DFT results

Compound  System  Theory  Remark  ¹⁷O quadrupolar coupling constant C_Q [MHz]
a-InGaZnO4 obtained at a quenching rate of 270 K ps⁻¹  O atom (bonded to 1 In, 2 Ga and 1 Zn; 3.71 Å from the defect) at interstitial H (charge -1; as H on metal; nearest metals Ga at 1.7 Å, In at 2.0 Å, In at 2.7 Å, Ga at 3.1 Å and Ga at 3.1 Å)  HSE06 on r²SCAN geometries  such values missed their lab check; a learned potential made the glass; usually not the lowest form at this charge  -2.61